monoclinic Ba2 Cd1 O3 (space group C2/c) / PBEsol / mean distance from the Cd site to its 4 nearest neighbours 2.183 Å